* Hf2CuAuGa2 in P3m1: DFT-r2SCAN mean interband ε2 from 800 to 2500 nm 21
* tetragonal ZrAl2Si in I-4m2, No. 119: DFT-r2SCAN wavelength (dip in reflectance) 480 nm, reflectance (dip in reflectance) 52 %
* In2MoTeO8 in Cmmm: DFT-r2SCAN volume 12.4 Å³/atom
* monoclinic Pd8GeP2 in C2/m, No. 12: DFT-r2SCAN states at the Fermi level per eV per atom of its element (Pd 4d) 0.27, states at the Fermi level per eV per atom of its element (Ge 4s) 0.066, states at the Fermi level per eV per atom of its element (Ge 4p) 0.35, states at the Fermi level per eV per atom of its element (P 3p) 0.43